Calculated properties

PET-OMat-S (machine-learned potential) gives Cl6 Pb1 Sn1 Zn1 (space group P312, trigonal) (remark: without LO-TO splitting) a maximum zone-center phonon frequency (no LO-TO splitting) of 244 cm-1.

PBE gives C5 Ge1 Si6 (space group P31m, trigonal) (under uniaxial strain of +1.5% in the [11$\bar{2}$0] direction) a hole effective mass m$_h$* harmonically averaged over directions of 0.531 m₀, a strain energy E$_s$ of 2.770 meV per atom and a longitudinal stress in uniaxial tension (+) or compression (−) of 5.174 GPa.